When a N_O-H_i pair in wurtzite zinc oxide [P63mc] (charge +1, spin 1/2, about Cs symmetry, nucleus: Zn with 3 O at 1.90 to 1.93 Å and 1 H at 2.09 Å, 2.76 Å from the atom with the most spin) is calculated with DD-PBE0 on HSE06 geometries (remark: the isotropic part lacks core polarization), the isotropic ⁶⁷Zn hyperfine coupling a is -8.47 MHz and the axial ⁶⁷Zn hyperfine coupling b (A∥ = a + 2b) is 0.95 MHz.
We ran PBEsol on r2SCAN geometries on an extra Al atom in amorphous WSi2 (relaxed from the largest voids, mean over sites) (remark: the same calculation in r2SCAN missed its lab check; a learned potential made the glass; other atoms move most in some hops; a lower path may be missing; single hops understate the barrier to diffusion) and found that its barrier of the easiest single hop is 1.06 eV and its solution energy at the easiest hop's saddle (against bulk Al) is 0.81 eV.